CH3C(CH2)NH2 adsorbed on Mo/N-terminated β-Mo2N(001) / r2SCAN+rVV10//rev-vdW-DF2 (remark: the same calculation in rev-vdW-DF2 missed its lab check on binding energies) / harmonic Gibbs free energy of adsorption at 10 Pa and 200 °C -1.02 eV / harmonic Gibbs free energy of adsorption at 10 Pa and 300 °C -0.72 eV / harmonic Gibbs free energy of adsorption at 10 Pa and 400 °C -0.43 eV